Calculated properties

Formula & Space group & Case & Method & Remark & Result \\
\hline
AlTaCSi & R3m & - & r²SCAN & - & enthalpy of formation -0.22 eV atom⁻¹ \\
tetragonal Fe₃Mn & P4/mmm & neutral Hᵢ, under +1% of biaxial strain in the (001) plane, 32-atom cell, Mn-rich & GGA-PBEsol & doubtful & formation energy -0.16 eV \\
tetragonal SnPbCs₂BrCl₅ & I4mm & - & r²SCAN & - & enthalpy of formation -1.66 eV atom⁻¹ \\
(010) monoclinic Ge₃SSeTe surface & Cm & 7.9 Å film & DFT-LDA & - & valence band maximum below the vacuum level 5.05 eV \\
trigonal SrAs₂O₆ & P3̄1m & - & GGA-PBE & - & computed direct gap Eg,dir 3.553 eV \\
(100) tetragonal MnVP surface & P4/nmm & 3.5 Å film & revPBE & doubtful & magnetic moment 0.96 μB per atom \\
CdO & - & (101̄0) slab, about 12 Å thick, with Mg for the outermost Cd & DFT-LDA & - & E_vac − E_CBM 4.92 eV \\
beta-Si₃N₄ & - & B_Si, 16.7% B & GGA-PBEsol & - & a-axis length 7.511 Å; lattice parameter c 2.866 Å; ⟨d⟩ from the doped site to its 4 NNs 1.614 Å; relative change in mean atomic volume -4.756 % \\